At the r2SCAN+rVV10 level, a single tin atom on the (0001) face of ruthenium (remark: the program warned about an electronic state) shows a shortest adatom–Ru bond length at the saddle point of the hop with the lowest activation energy of 2.64 angstrom, a saddle-point height over the outermost atom of the clean surface, lowest-energy hopping path of 2.23 angstrom, a Bader charge in the transition state (TS) of the easiest hop of 0.37 e and an absolute Hirshfeld spin moment of the adatom at the saddle point of the easiest hop of 0.00 Bohr magnetons.

At the rev-vdW-DF2 level, a single Na adatom on bare RuAl(110) shows a shortest adatom–Ru bond length at the saddle point of the hop with the lowest activation energy of 2.75 angstrom, a saddle-point height over the outermost atom of the clean surface, lowest-energy hopping path of 2.66 angstrom, a Bader charge in the transition state (TS) of the easiest hop of 0.76 e and an absolute Hirshfeld spin moment of the adatom at the saddle point of the easiest hop of 0.00 Bohr magnetons.